Calculated properties

compound & symmetry & system & method & remark & result \\
\hline
h-boron nitride & - & Nb substitutional on B & DD-RSH-CAM & less sure for a partly filled d or f shell & trap level E_t − E_v (−/2−) 5.94 eV; trap depth E_c − E_t (−/2−) 0.79 eV \\
monoclinic HfO2 (P21/c) alloyed with Si and Ce at 6.25% and 6.25% of the metal sites, respectively & - & σ = 0, single SQS configuration, Hf28Si2Ce2O64 & r2SCAN meta-GGA & not checked against measurements & one third of the trace of the optical dielectric tensor 4.57 \\
Sn_Ga+H near the a-SiO2/a-InGaZnO4 interface (model 2) & - & 6.3 Å from interface 1 on the amorphous InGaZnO4 side & HSE06 hybrid DFT & one site in one model & total spin magnetization in charge state +2 0.00 μ_B \\
Al(acac) adsorbed on Al/Ni-terminated NiAl(110) & - & acac: acetylacetonate & rev-vdW-DF2 & - & minimum adsorbate–surface Al–Ni distance 2.34 angstrom; d_min(Al_ads-Al_surf) 2.85 angstrom; max. C-C bond length (adsorbate) 1.49 angstrom; d_Al–O of the adsorbed species 1.83 angstrom; d_C–O of the adsorbed species 1.30 angstrom \\
gas-phase dissociative ionization e⁻ + HfCl3(OiPr) → HfCl3 + OiPr⁺ (rearranged) + 2 e⁻ & - & - & PBE0-D3(BJ)//ωB97X-D3(BJ) & not checked against measurements & 0 K thermochemical limit for the reaction 10.95 eV \\
H interstitial near the m-HfO2(001)/a-SiO2 interface & - & 1.5 Å deep in the amorphous SiO2 measured from interface #1, number of bonds: 1 to O for charge +1 e, 1 to Hf and 1 to Si for charge -1 e & HSE06 hybrid DFT & one site in one model; a metastable level; the H stays a proton, with its electrons on the stack's own atoms; this method missed its lab check & (0/-1) charge transition level above the a-SiO2 VBM 3.37 eV; E_c − E(0/-1), amorphous SiO2 4.10 eV \\
Hf0.5Zr0.5O2 in the tetragonal P42/nmc structure with La replacing 12.5% of the cations, charge-balanced by vacancies on 3.12% of the O sites & - & film constrained in plane to the (111) net of the polar phase, biaxially strained by -2%, own lowest-energy orientation, alloy modeled by one Hf14Zr14La4O62 SQS & DFT-LDA & the same calculation in r2SCAN+rVV10 missed its lab check; the tetragonal cell is distorted, and is tetragonal only on average & mean static dielectric constant at fixed strain 30.5; static ε^S_33 in the film frame, fourfold axis at ~55° to the film normal 30.0; lowest principal clamped static permittivity ε^S 24.9; intermediate principal value of the clamped static dielectric tensor 30.7; highest principal static k value at fixed strain 35.9 \\
Si(100)-(2×1), with one H on each dimer atom & - & O atom (in C3CoNO4; bonded to N, and to Si of the surface) of reacted Co(CO)3(NO) (inserted into a surface Si-Si bond), coverage 0.85 per nm² & r2SCAN ΔSCF on r2SCAN+rVV10 geometries & its lab check passed, but had no case like this; other products may be lower; less sure, as electrons probably drifted into a level that the hole pulls down & O 1s BE (vs. E_vac of the adsorbate-free surface, one-point calibration to experiment) 536.49 eV \\
gaseous TaO(OiPr)3 & - & - & PBE0-D3(BJ) & - & shortest Ta-O distance, centre to ligand 1.727 angstrom; longest Ta–O coordination distance at the Ta center 1.889 angstrom; central Ta atomic charge from intrinsic atomic orbitals 1.74 e; q_Bader(Ta), central atom 2.84 e \\
gaseous ReO⁺ & - & quintet, cation of: rhenium monoxide & PBE0-D3(BJ)//ωB97X-D3(BJ) & the singlet is spin-contaminated, so the true gap may differ much; a ground state's spin is unsure & electronic energy of the singlet state with respect to the quintet state 0.48 eV \\
CH3CCH3 adsorbate on the N/Ti-terminated TiN(100) facet & - & - & rev-vdW-DF2 & - & adsorbate net charge from Bader charge analysis -0.15 e; ΔΦ (after minus before adsorption) at one adsorbate per 1.07 nm² -0.12 eV; maximum harmonic vibrational wavenumber of the adsorbate 2976 cm⁻¹ \\
substitutional N at the O site in a-InGaZnO with In:Ga:Zn = 1:3:2 & - & O site, originally CN = 3 with r(O–Ga) = 1.82, 1.83 Å and r(O–Zn) = 1.99 Å & HISS & a learned potential made the glass; not checked against measurements, and a related check on crystals missed; one site in one model & trap depth E_c − E_t (+/−) 1.72 eV; trap level E_t − E_v (+/−) 2.11 eV \\
ytterbium-doped wurtzite GaN (25% of cation sites) & - & σ = 0, Ga36Yb12N48 SQS (one configuration), homogeneous P reversal, wurtzite → h-BN-like → inverted wurtzite & r2SCAN+rVV10 & - & mean displacement of the anion sublattice relative to the cation sublattice 1.205 angstrom; mean effective charge of an anion over its switching displacement -3.01 e \\
product complex of the gas-phase reaction Si(OCH3)3(CH2CH2CH3) + Si(OH)2(OSiH3)2 → Si(OCH3)2(CH2CH2CH3)(OSi(OH)(OSiH3)2) + CH3OH & - & singlet; second reactant: a molecular model of a geminal silanol; surface modeled: silica & PBE0-D3(BJ)//ωB97X-D3(BJ) & not checked against measurements & enthalpy relative to the separated reactants at 298 K -76.5 kJ/mol \\
Σ25(710)[001] symmetric tilt GB in bcc W & - & - & DFT (PBEsol) & not checked against measurements & W_sep 6.43 J/m2 \\
β-Si3N4 & P63/m & O on N's site, charge +1, C3h symmetry & PBEsol at r2SCAN's lattice & - & average distance between the defect O atom and 3 neighboring Si atoms 1.797 angstrom \\